Simulation summary

* La2BiS (R-3m, no. 166), Ba-for-La substitution (Ba_La), 1-in-14 replacement: r²SCAN+D3(BJ)-ATM+SOC (remark: doubtful: it includes the strain energy of another functional's geometry) substitutional energy 0.4 eV
* rhombohedral barium bismuthate, Zr-for-Bi substitution (Zr_Bi) (site 1 of 2), 1-in-8 replacement: GGA-PBEsol substitutional energy -7.1 eV
* 1T'-TaTe2 (C2/m), P substituting for Te (site 2 of 3), 1 in 18: rVV10 (remark: doubtful: the cells may differ in a second way, such as a distortion that only some of them made, so their differences needn't come from the stated change) substitutional energy 0.2 eV
* titanium trisulfide (TiS3) (P21/m, no. 11), La-for-Ti substitution (La_Ti), 1-in-8 replacement: rVV10 substitutional energy -0.3 eV
* Sn3Sb4 (C2/m), Ga substituting for Sn (site 1 of 3), 1 in 18: optB88-vdW (remark: doubtful: it includes the strain energy of another functional's geometry) substitutional energy -0.1 eV
* Rh7Sn (Fm-3m, no. 225), Pb-for-Sn substitution (Pb_Sn), 1-in-4 replacement: WC (remark: doubtful: it includes the strain energy of another functional's geometry) substitutional energy 1.6 eV
* ZrPd2Si2 (I4/mmm), As substituting for Si, 1 in 10: HSE substitutional energy 0.5 eV
* MgIn2Bi (P4/mmm), Ge substituting for In, 1 in 16: r²SCAN (remark: doubtful: this method may have relaxed the cell to another structure than the given one) substitutional energy 0.5 eV
* NiCu2Zn3 (P-3m1), Ag substituting for Cu (site 3 of 3), 1 in 12: HSE substitutional energy 0.4 eV
* D019 Ti3Sn (P63/mmc), Li substituting for Sn, 1 in 6: GGA-PBEsol substitutional energy 2.5 eV
* CaCu6O8 (Fm-3m, no. 225), N-for-O substitution (N_O), 1-in-32 replacement: GGA-PBEsol substitutional energy 3.2 eV
* tetragonal PTO (P4mm, no. 99), Cd-for-Ti substitution (Cd_Ti), 1-in-8 replacement: r²SCAN+rVV10 substitutional energy 9.5 eV
* PtPdNi2Si2 (P4mm), Al substituting for Ni, 1 in 8: r²SCAN substitutional energy 1.9 eV
* MoCoGa (F-43m, no. 216), vanadium-for-Mo substitution, 1-in-8 replacement: BLYP (remark: doubtful: it includes the strain energy of another functional's geometry) substitutional energy -0.3 eV
* enargite-type copper thiophosphate, Sb-for-S substitution (Sb_S) (site 1 of 3), 1-in-16 replacement: PBEsol+D3(BJ) (remark: doubtful: it includes the strain energy of another functional's geometry) substitutional energy 2.6 eV
* CaLaPd5P2 (P4/mmm, no. 123), Zr-for-La substitution (Zr_La), 1-in-4 replacement: r²SCAN+SOC (remark: doubtful: it includes the strain energy of another functional's geometry) substitutional energy 1.9 eV
* cubic barium disilicide, Te-for-Si substitution (Te_Si), 1-in-16 replacement: GGA-PBEsol (remark: doubtful: it includes the strain energy of another functional's geometry) substitutional energy 0.0 eV
* NbWV2O8 (Cm), Cl substituting for O (site 4 of 8), 1 in 24: GGA-PBEsol (remark: doubtful: the cell isn't fully relaxed) substitutional energy 3.7 eV
* La2Cu4Ga3Sn (C222), Zn substituting for Ga (5-fold site), 1 in 9: HSE substitutional energy 0.7 eV
* bismuth oxytelluride (Bi2O2Te) (I4/mmm, no. 139), Sb-for-Te substitution (Sb_Te), 1-in-5 replacement: HSE (remark: doubtful: it includes the strain energy of another functional's geometry) substitutional energy 1.7 eV
* MgNiAu6 (P4/mmm, no. 123), Ca-for-Mg substitution (Ca_Mg), 1-in-4 replacement: PET-OMat-S (machine-learned potential) substitutional energy -0.2 eV
* Ni3Cu (C2/m, no. 12), Pd-for-Ni substitution (Pd_Ni) (next to 4 Cu and 8 Ni), 1-in-27 replacement: PET-OMat-S (machine-learned potential) substitutional energy 0.1 eV
* Ga3Al5P5Sb3 (Pmm2, no. 25), Si-for-Al substitution (Si_Al) (site 2 of 5), 1-in-10 replacement: PET-MAD-S 1.6 (machine-learned potential) substitutional energy 1.3 eV
* low cristobalite (silicon dioxide), Pd-for-Si substitution (Pd_Si), 1-in-8 replacement: GGA-PBEsol substitutional energy 10.3 eV